Simulation summary

rhombohedral ordered Ge0.75Si0.25O2 in R-3 | HSE06 | theoretical min. direct gap 3.406 eV
brownmillerite In2Sr2O5 | optB88-vdW | theoretical min. direct gap 1.129 eV
hexagonal GaB5N6 in P-62m, under biaxial strain of -2.4% in the (11-20) plane, other dimensions fixed | r²SCAN+D3(BJ) | theoretical min. direct gap 4.526 eV
Zn8S4Te3Se in P3m1 | HSE06@PBE | theoretical min. direct gap 1.276 eV
MoSSe in P-3m1 | GW (G0W0 from LDA) (remark: doubtful) | theoretical min. direct gap 3.648 eV
TiO2(B) in C2/m, -3% biaxial strain in the (001) plane | PBE | theoretical min. direct gap 3.182 eV [expt.: unstrained TiO2 (anatase, I41/amd): smallest direct gap 3.5 eV]
rhombohedral ordered Si0.5Ge0.5 in R-3m, uniaxial strain ∥ [11-20]: +1% | GFN1-xTB (tight binding) (remark: doubtful: the gap is so narrow that the bands may be crossed or inverted) | theoretical min. direct gap 0.878 eV
orthorhombic YSbSe4 in Cmc2_1, at 1.5 GPa | r2SCAN (remark: doubtful: the gap is so narrow that the bands may be crossed or inverted) | theoretical min. direct gap 0.709 eV
trigonal GaY3N4 in P3m1, at 16 GPa | PBE | theoretical min. direct gap 0.957 eV
tetragonal ReTlS4 in I4_1/amd, at 2 GPa | HSE06@PBE | theoretical min. direct gap 1.583 eV
Hf2TiSnO8 in Immm, +1.5% uniaxial strain along [010] | B3LYP | theoretical min. direct gap 3.754 eV
orthorhombic Ga2InP2As in Imm2, uniaxial strain ∥ [100]: +1.2% | GLLB-SC | theoretical min. direct gap 1.504 eV